HISS gives a (110) slab of rutile MgF$_{2}$ (#136) (9.8 Å thin film) (remark: doubtful: it includes the strain energy of another functional's geometry) a surface energy γ of 0.70 J/m^2.
HSE gives a (110) slab of CaAgGe$_{2}$ (#62) (9.2 Å thin film) (remark: doubtful: it includes the strain energy of another functional's geometry) a surface energy γ of 0.83 J/m^2.
GGA-PBEsol gives a (100) slab of CuTa$_{2}$O$_{6}$ (#44) (5.7 Å thin film) a surface energy γ of 0.80 J/m^2.
GGA-PBEsol gives a (010) slab of IrRh$_{2}$In$_{3}$ (#65) (6.6 Å thin film) a surface energy γ of 1.47 J/m^2.